crystal & symmetry & case & method & remark & A$_{iso}$(²⁹Si) [MHz] & ²⁹Si anisotropic hyperfine parameter b (with A∥ = a + 2b) [MHz] \\
\hline
diamond cubic Si & Fd-3m & Zn on Si's site next to interstitial Cu, charge 0, spin 1/2, about Cs symmetry, nucleus: Si with 4 Si at 2.36 to 2.37 Å, 2.36 Å from the atom with the most spin, mean of 2 alike & r2SCAN on HSE06 geometries & the isotropic part lacks core polarization & -7.95 & -3.66 \\
4H-SiC & - & defect pair of silicon-site magnesium and a silicon vacancy, 4H polytype, charge +1, spin 3/2, on the quasi-cubic site of Si and the quasi-cubic site of Si, about C1 symmetry, nucleus: Si with 4 C at 1.84 to 1.89 Å, 1.84 Å from the atom with the most spin & r2SCAN on HSE06 geometries & a state with opposed spins is lower; the ground state is unsure; the isotropic part lacks core polarization & 12.0 & 0.25 \\